DFT results

formula  symmetry  case  functional  calculated lowest direct band-gap energy E_dir [eV]
hexagonal ZnKSb  P6₃/mmc  -  RS-DDH+SOC  1.034
trigonal Al₃NP₂  P3m1  -3% equibiaxial strain in (0001)  EV93  0.204
KCuH2  C2/m  -  HSE06  2.603
cubic AuSrBaSb  F4̄3m  -  HSE06  1.365